First-principles data

Calculations on Ta<sub>2</sub>AgCu<sub>5</sub> intermetallic (P4/mmm) with r2SCAN+rVV10+SOC (remark: doubtful: it includes the strain energy of another functional's geometry) yield a formation energy of 0.18 eV per atom.
Calculations on potassium sodium indium iodide (K<sub>2</sub>NaInI<sub>4</sub>) (P2/m) with r2SCAN+rVV10 yield a formation energy of -1.51 eV per atom.
Calculations on MgLaNi<sub>2</sub>Ga<sub>2</sub> intermetallic (P-3m1) with GAM yield a formation energy of -0.37 eV per atom.
Calculations on barium magnesium copper arsenide (BaMgCuAs<sub>2</sub>) (I-4m2) with GGA-PBEsol yield a formation energy of -0.69 eV per atom.
Calculations on titanium vanadium carbide (TiVC) (Cm) with OFR2 (remark: doubtful: it includes the strain energy of another functional's geometry) yield a formation energy of -0.62 eV per atom.
With PET-MAD-S 1.6 (machine-learned potential), we obtain for wurtzite-derived zinc silicon nitride a formation energy of -1.00 eV per atom.
With LDA, we obtain for HfPtSi (F-43m) a formation energy of -1.04 eV per atom.
With r²SCAN, we obtain for manganese arsenide (MnAs<sub>2</sub>) (Pnnm) (remark: doubtful: it includes the strain energy of another functional's geometry) a formation energy of -0.14 eV per atom.